Calculated properties

- low-cristobalite SiO2(101) (single-silanol coverage: 4.9 nm⁻²), band of the Si-O stretch of OH bonded to Hf and Si (mixed with the torsion of OH bonded to Si; 2 modes per cell) at the reacting site before the step Hf-O-H* + SiCl4 → Hf-O-SiCl3* + HCl (earlier: HfCl4 binds at O-H and loses Cl as HCl, then H2O replaces the grafted group's Cl with OH, releasing HCl (three times)), slab model with a cell area of 1.6 nm²: DFT-PBEsol (remark: such values missed their lab check in r2SCAN+rVV10) intensity-weighted band center in the harmonic approximation 845 cm⁻¹